DFT results

crystal	symmetry	observed	functional	n	linear birefringence
VReO6	P1, no. 1	-	r²SCAN, of the electrons alone	2.412	0.571
K2SiH6	P63mc	-	r²SCAN, of the electrons alone, at long wavelengths	1.719	0.036
Li4Sr3Ge2N6	C2/m, no. 12	-	r²SCAN, of the electrons alone, at long wavelengths	2.237	0.109
AgRhS2	P21/m, no. 11	-	r²SCAN, of the electrons alone, at long wavelengths	3.475	0.134
strontium azide (Sr(N3)2)	I4/mmm, no. 139	-	r²SCAN, of the electrons alone, at long wavelengths	1.621	0.467
lithium chloride (LiCl)	P63mc, no. 186	LiCl (Fm-3m): refractive index 1.662 (at 589 nm, 298 K)	r²SCAN, of the electrons alone, at long wavelengths	1.546	0.008
LiScMg2Sn2	P-4m2, no. 115	-	r²SCAN, of the electrons alone, at long wavelengths	3.770	0.071
Sr(SCN)2	C2/m	-	r²SCAN, of the electrons alone, at long wavelengths	1.759	0.445
caesium lithium tungstate (CsLiWO4)	P63, no. 173	-	r²SCAN, of the electrons alone, at long wavelengths	1.585	0.006
LiCaN	Pnma, no. 62	-	r²SCAN, of the electrons alone, at long wavelengths	2.298	0.072
Pb2(BO3)F	Cm, no. 8	-	HSE06, of the electrons alone, at long wavelengths	1.818	0.188
NdTiTaO6	Pmc21, no. 26	-	r²SCAN, of the electrons alone, at long wavelengths	2.278	0.155
caesium tantalate (CsTaO3)	R3m, no. 160	-	r²SCAN, of the electrons alone, at long wavelengths	2.110	0.134